First-principles data

Ag3 F8 Sn1 (C222) by r2SCAN meta-GGA -> nearest neighbours (Sn–F) 1.97 Å, nearest neighbours (Ag–F) 2.12 Å
In2 Mg1 Sr1 (Pnma) by r2SCAN meta-GGA -> field gradient Vzz (Sr) 2.25 ×10²¹ V/m², field gradient's asymmetry (Sr) 0.40, quadrupole coupling size (Sr) 16.6 MHz, highest NQR line (Sr) 2.72 MHz, field gradient Vzz (Mg) 0.63 ×10²¹ V/m², field gradient's asymmetry (Mg) 0.36
Hf1 Mn1 Ru2 (Fm-3m) by r2SCAN meta-GGA -> sizes of spin moments (with spin-orbit coupling, Mn) 3.75 μB, sizes of spin moments (with spin-orbit coupling, Ru) 0.25 μB
V2Co3Rh3 (Pmmm) by r2SCAN meta-GGA (remark: metallic, and in good metals electrons carry most of the heat) -> bulk over shear modulus 1.98, longitudinal sound speed 6.06 km/s, transverse sound speed 3.33 km/s, mean sound speed 3.71 km/s, Debye temperature 476 K, minimum lattice thermal conductivity 1.3 W/(m K)